First-principles data

KP3I4 [P21/c]
functional: hybrid DFT (HSE06)
computed band gap Eg: 2.50 eV

WSc2O5 [Pmm2]
functional: DFT (r2SCAN)
largest atomic magnetic moment: 0.43 μB
magnetization: 0.00 T
absolute DOS spin polarization at EF: 0.00 %
energy by which FM order is favored over the best competing order: -146 meV per magnetic atom

MgCs2Ge4(130) surface [Cmcm]
functional: DFT (r2SCAN)
remark: perhaps lowered by a distortion
surface energy γ: 0.24 J/m2

Ni4CoFe [Pmmm]
functional: DFT (r2SCAN)
elastic shear modulus: 98 GPa
tensile modulus: 255 GPa